Calculated properties

Q: What does transition-state theory on optB88-vdW//r²SCAN+rVV10 give for bis(ethylcyclopentadienyl)ruthenium adsorbed on a full inhibitor layer of trichloro(propyl)silane (bound by Si(nPr)Cl3 → SiC3H7Cl2* + Cl*; 2.0 per nm²), less one molecule per cell, on clean (111) surface of copper (surface cell area 1.48 nm²) (remark: not checked against measurements; with estimated vibrations)?
A: The Arrhenius activation energy Ea,des for desorption of the intact molecule, T = 250 °C is 1.27 eV, the log10 k_des (k_des in s⁻¹) for desorption of the intact molecule at 150 °C is 3.1, the log10 k_des (k_des in s⁻¹) for desorption of the intact molecule at 250 °C is 6.0 and the log10 k_des (k_des in s⁻¹) for desorption of the intact molecule at 350 °C is 7.9.

Q: What does HISS + transition-state theory with r²SCAN prefactors give for hydrogen interstitial defect in amorphous In-Ga-Zn oxide of metal composition In:Ga:Zn = 1:4:1 (independent structural model 1 with 174 atoms) (remark: a learned potential made the glass; the activation energy is too high, to judge by measurements)?
A: The base-10 logarithm of the defect diffusivity in cm²/s at 100 °C, Fermi energy at the conduction band edge, with trapping at charge -1 is -23.7, the base-10 logarithm of the defect diffusivity in cm²/s at 200 °C, Fermi energy at the conduction band edge, with trapping at charge -1 is -18.7, the base-10 logarithm of the defect diffusivity in cm²/s at 300 °C, Fermi energy at the conduction band edge, with trapping at charge -1 is -15.5 and the base-10 logarithm of the defect diffusivity in cm²/s at 400 °C, Fermi energy at the conduction band edge, with trapping at charge -1 is -13.3.

Task: estimate the ωB97M-V//ωB97X-D3(BJ) result for gaseous GaMeBr (name: bromo(methyl)gallium).
Answer: ΔE_relax (cation, neutral geometry → cation geometry) -1.16 eV and energy of the relaxed anion relative to the anion at the neutral geometry -0.51 eV

Task: estimate the HSE06 on r²SCAN geometries result for an O atom (bonded to 2 In, 1 Ga and 1 Zn; 2.60 Å from the defect) at an O vacancy holding one H (charge -1; as H on metal; the missing O was bonded to 2 In and 2 Zn; nearest metals Zn at 2.0 Å, In at 2.1 Å, In at 2.3 Å, Zn at 2.4 Å and Ga at 2.7 Å) in a-InGaZnO (In:Ga:Zn = 2:1:2) (remark: such values missed their lab check; a learned potential made the glass; it may ionize in a larger cell; metals trap two of the electrons, and in HSE06 such forms are almost never as stable as charge +1).
Answer: ¹⁷O QCC (C_Q) -2.02 MHz

Q: What does r²SCAN give for an In atom (bonded to 5 O; to 6 O without the defect; 3.81 Å from the defect) at interstitial H (charge -1; as H on metal; nearest metals Ga at 1.6 Å, Zn at 2.4 Å, Zn at 2.4 Å, Zn at 2.8 Å and In at 3.0 Å) in low-density a-InGaZnO4 (ρ = 5.24 g/cm³) (remark: not checked against measurements; a learned potential made the glass; usually not the lowest form at this charge; without the cell's charged background, about 0.2 eV higher per unit of positive charge; with the core hole its sign may differ)?
A: The initial-state In 1s binding energy relative to the average for indium in the defect-free film is 0.25 eV and the defect-induced initial-state shift in the In 1s binding energy of the same atom is -0.24 eV.

Task: estimate the transition-state theory on rev-vdW-DF2//r²SCAN+rVV10 result for tetrakis(dimethylamido)hafnium adsorbed on a full inhibitor layer of HCOOH (bound by HCOOH → CHO2* + ½ H2; 7.6 per nm²) on bare Ru(0001) (1.57 nm² cell, gas at 10 Pa) (remark: not checked against measurements; with estimated vibrations).
Answer: log10(θ) at adsorption-desorption equilibrium for the intact molecule, 250 °C, reactions ignored -8.4

Q: What does transition-state theory on ωB97M-V//r²SCAN+rVV10 give for the reaction Ru(C6H6)(chd) → Ru(C6H6)* + chd (Ru(C6H6)(chd) = (benzene)(1,3-cyclohexadiene)ruthenium) at a full inhibitor layer of bis(dimethylamino)dimethylsilane (bound by SiMe2(NMe2)2 + H* → SiC4H12N* + C2H7N; 2.1 per nm²), less one molecule per cell, on OH-terminated amorphous SiO2 (4.1 OH nm⁻²) (1.45 nm² supercell, gas pressure 10 Pa) (remark: not checked against measurements; from a constrained structure, not a true saddle; one patch of a glass that a learned potential made; other bonds change too; the constraint may raise the top; the reference layer relaxed to a lower form; the slab has a lower form; the true top may be higher; with estimated vibrations)?
A: The log10(net TOF / s⁻¹) at 150 °C, without competing reactions is -33.0, the log10(net TOF / s⁻¹) at 250 °C, without competing reactions is -26.9 and the log10(net TOF / s⁻¹) at 350 °C, without competing reactions is -22.8.

Q: What does PBEsol give for polar orthorhombic HfO2 (space group 29) with cation-site Ba at 6.25% and compensating O vacancies on 3.12% of the O sublattice (at zero stress, single quasirandom Hf30Ba2O62 supercell without domain walls, tensor axes: 1 long axis, 3 along P (P = 0 in fluorite)) (remark: not checked against measurements)?
A: The C44 is 86 GPa, the C55 is 77 GPa and the C66 is 104 GPa.

Q: What does PBEsol give for coherently strained Au on Fe(100) (remark: the same calculation in r2SCAN+rVV10 missed its lab check on wetting)?
A: The per-atom energy of deposited monolayer 1 relative to the unstrained bulk metal (negative if the film wets the substrate) is -0.71 eV, the ΔE per atom for adding monolayer 2 from unstrained bulk metal is 0.01 eV, the ΔE per atom for adding monolayer 3 from unstrained bulk metal is 0.04 eV, the Δγ for the first monolayer, bulk-metal reference is -1.46 J/m², the average energy per atom to desorb the whole first monolayer as free atoms is 4.44 eV and the energy per atom for the first ML to go subsurface, under the outermost substrate layer is 1.23 eV.

Task: estimate the PBEsol on r²SCAN+rVV10 geometries result for a free-standing (110) film of 4 cation layers cut from tetragonal (P42/nmc) HfO2 (indexed on a 3.6 × 3.6 × 5.2 Å cell, in-plane lattice relaxed, with areas as cut, bare, held to its symmetry) (remark: not checked against measurements; keeps its phase only while its symmetry is held).
Answer: surface formation energy (mean of both faces) 2.1 J/m², relative energy with the bulk monoclinic (P21/c) phase set to zero 971.2 meV per cation and absolute vacuum-level difference between the two surfaces 0.00 eV

Q: What does PBE0-D3(BJ)//ωB97X-D3(BJ) give for I atom loss from gaseous AlHI2 to form AlHI (remark: not checked against measurements)?
A: The bond strength (BDE, 0 K) is 3.42 eV.

Task: estimate the rev-vdW-DF2//r²SCAN+rVV10 result for the reaction SiHCl3(g) → SiCl3* + H* (dissociative adsorption) at the two atoms of one dimer (bare Ge and bare Ge) on clean Si(001)-(2×1) surface (2.36 nm² supercell) (remark: r2SCAN+rVV10 missed its lab check on barriers).
Answer: ΔE‡ (from the adsorbed state) 0.65 eV, ΔETS with reactants at infinite separation as reference 0.20 eV, reverse activation energy 1.77 eV and overall barrier height, largest energy difference between any state and a later, higher one 0.65 eV

Task: estimate the r²SCAN+rVV10//rev-vdW-DF2 result for dissociation of adsorbed cyclo[CH(CH2CH3)CH2CH2CH2CH2] into cyclo[C(CH2CH3)CH2CH2CH2CH2]* and H* on Rh(111) (remark: the same calculation in rev-vdW-DF2 missed its lab check; the slab's lower magnetic state isn't used).
Answer: activation barrier relative to the adsorbed reactant 0.81 eV and ETS − E(gas-phase reactant) -0.31 eV

Task: estimate the optB88-vdW//r²SCAN+rVV10 result for the reaction [C4H7O2]* + Hf(NMe2)4 → NMe2* + [C4H7O2]Hf(NMe2)3 (Hf(NMe2)4 = tetrakis(dimethylamido)hafnium) at a full inhibitor layer of butanoic acid (bound by nPrCOOH + NH2* → C4H7O2* + NH3; 4.3 per nm²) on amorphous Si3N4 with 4.3 NH2 and 4.3 NH per nm² (1.16 nm² cell) (remark: not checked against measurements; from a constrained structure, not a true saddle; its edge-sharing tetrahedra may be unusually reactive; one patch of a glass that a learned potential made; the slab has a lower form).
Answer: ΔE‡ relative to the separated reactants 3.90 eV and barrier height measured from the adsorbed state 4.93 eV

Task: estimate the HSE06 on r²SCAN geometries result for amorphous SiBCN with 8% H and one added Mo atom (q = +1, mean over supercells) (remark: not checked against measurements; the glass is a bond-switching model; an electronic state is unsure; the guest binds to a flaw of the glass in some cells; may be too low, as a lower state was found; a lower path may be missing).
Answer: diffusion barrier for 10 Å of travel starting at the global-minimum site 3.89 eV

Q: What does LDA give for Ca-doped wurtzite ZnO with Ca on 4.17% of cation sites (no applied stress, one SQS realization with cell contents Zn46Ca2O48) (remark: not checked against measurements)?
A: The c-axis longitudinal acoustic velocity with piezoelectric stiffening is 6.46 km s⁻¹.

Task: estimate the ωB97M-V//ωB97X-D3(BJ) result for gaseous WCl5(SMe2) (name: pentachloro(dimethyl sulfide)tungsten).
Answer: ΔE_relax (cation, neutral geometry → cation geometry) -0.22 eV and energy of the relaxed anion relative to the anion at the neutral geometry -0.31 eV

Q: What does r²SCAN+rVV10 + SOC give for Mo adatom, Se side, on free-standing monolayer Janus 2H-MoSSe (remark: the same atoms are lower as another defect; such values missed their lab check)?
A: The E(+/0) - E_VBM is 0.66 eV, the E_CBM - E(+/0) is 0.94 eV, the absolute (+1/0) transition level (vacuum level = 0) is -5.16 eV, the E(0/-) - E_VBM is 1.98 eV, the E_CBM - E(0/-) is -0.38 eV and the absolute (0/-1) transition level (vacuum level = 0) is -3.84 eV.

Q: What does ωB97X-D3(BJ) give for gaseous Zr(NEt2)2⁻ (doublet, anion of: bis(diethylamido)zirconium)?
A: The distance between the central Zr atom and a coordinating N atom is 2.073 angstrom and the N–Zr–N angle is 131 deg.

Q: What does HSE06 on r²SCAN+rVV10 geometries give for a 3-layer stack of BN in Ab Bc Ca stacking (notation starts at the bottom, capitals mark anions, subject to a perpendicular field D/ε0, positive when directed upward, structure kept fixed) (remark: not checked against measurements)?
A: The perpendicular electronic 2D polarizability α2D/ε_0 (slope of potential step vs. external field) is 6.05 angstrom.

Task: estimate the scalar-relativistic PBE0 result for the B + Nb system (two neutral atoms in free space) (lowest state found, referenced to the free atoms) (remark: not checked against measurements).
Answer: interaction energy ΔE_int at 0.4 Å 856.3 eV, interaction energy ΔE_int at 0.45 Å 618.8 eV, interaction energy ΔE_int at 0.5 Å 458.3 eV, interaction energy ΔE_int at 0.6 Å 266.3 eV, interaction energy ΔE_int at 0.7 Å 160.1 eV and interaction energy ΔE_int at 0.8 Å 95.85 eV

Q: What does HSE06 give for an O interstitial (O_i) in bixbyite diindium trioxide (Ia-3) (net magnetization 0 μB (q = +2), 1 μB (q = +1), metastable geometry for q = +2) (remark: from an extrapolated curve; such values missed their lab check)?
A: The Franck–Condon energy EFC in final charge state +2, from the ground-state geometry of initial charge state +1 is 1.98 eV and the Franck–Condon energy EFC in final charge state +1, from the ground-state geometry of initial charge state +2 is 4.09 eV.

Task: estimate the rev-vdW-DF2 result for the reaction cyclo[CH(Si)CHCHCHCH]* → (Cp)* + Si* on Ni/Si-terminated NiSi(111) (remark: not checked against measurements).
Answer: reaction energy for separately adsorbed reactants and products -0.59 eV

Q: What does rev-vdW-DF2 on r²SCAN+rVV10 geometries give for one N2 molecule in amorphous Si4O5N2 network (remark: not checked against measurements; a learned potential made the glass)?
A: The median over 5 cells of the minimum solution energy (relative to the free gas, negative if bound) is -0.04 eV.